In experiments on ZrN (Fm-3m), the work function is 3.9 eV. With r2SCAN, we obtain for the (100) facet of B1 zirconium mononitride a vacuum work function of 2.1 eV.
Calculations on Pr2Si [Pnma] with r2SCAN (remark: 4f moments left out) yield a magnetic moment of 0.6 μB per atom.